First-principles data

* WSeTe (space group P-3m1), +2% biaxial strain in the (0001) plane, other dimensions held: SevenNet-0+D3(BJ) (machine-learned potential) energy relative to the unstrained cell 9.817 meV/atom, mean in-plane stress, positive in tension 3.347 GPa
* ordered In0.5Al0.5N (space group P3m1), uniaxial strain ∥ [0001]: +3%, transverse dimensions constant: PET-OMat-S (machine-learned potential) energy relative to the unstrained cell 10.65 meV/atom, uniaxial stress, positive in tension 8.502 GPa
* YSc2InN4 (space group P2/m), ε_biax = +1.5% in the (001) plane: DFT-PBEsol energy relative to the unstrained cell 6.596 meV/atom, mean in-plane stress, positive in tension 6.042 GPa
* ordered GaTe0.5Se0.5 (space group P-6m2), uniaxially strained by -0.8% along [1-100]: PBE+D3(BJ) energy relative to the unstrained cell 0.492 meV/atom, uniaxial stress, positive in tension -0.599 GPa
* Ge3Sb2S3Te3 (space group Cm), +1.5% biaxial strain in the (100) plane: SevenNet-l3i5 (machine-learned potential) energy relative to the unstrained cell 1.998 meV/atom, mean in-plane stress, positive in tension 0.726 GPa
* ordered Ba0.5Sr0.5HfO3 (space group P4/mmm), uniaxially strained by +1.2% along [001]: PET-OMAD-S (machine-learned potential) energy relative to the unstrained cell 1.871 meV/atom, uniaxial stress, positive in tension 3.497 GPa
* NaCu3F7 (space group C2/c), (010) biaxial strain, ε∥ = -4.5%, ε⊥ = 0: PET-OMat-S (machine-learned potential) energy relative to the unstrained cell 30.01 meV/atom, mean in-plane stress, positive in tension -9.483 GPa
* ordered Cd0.5Hg0.5S0.5Te0.5 (space group P3m1), uniaxially strained by +0.5% along [0001]: Stillinger-Weber (force field) energy relative to the unstrained cell 0.145 meV/atom, uniaxial stress, positive in tension 0.329 GPa
* SnGeBi2Te5 (space group Cm), uniaxially strained by +1.2% along [100]: DFT-PBEsol energy relative to the unstrained cell 0.712 meV/atom, uniaxial stress, positive in tension 0.616 GPa
* ordered Sn1.5Ge0.5SiN4 (space group Pm), ε_biax = -1.6% in the (010) plane: SevenNet-0 (machine-learned potential) energy relative to the unstrained cell 6.716 meV/atom, mean in-plane stress, positive in tension -4.764 GPa
* ordered Cd0.5Zn0.5S0.5Se0.5 (space group P3m1), ε_biax = -1.2% in the (0001) plane: Stillinger-Weber (force field) energy relative to the unstrained cell 2.906 meV/atom, mean in-plane stress, positive in tension -1.634 GPa
* Bi2Te2S, isolated sheet, biaxial in-plane strain ε = +2%: PET-OMAD-S+D3(BJ) (machine-learned potential) energy relative to the unstrained cell 5.273 meV/atom, mean in-plane stress, positive in tension 1.363 N/m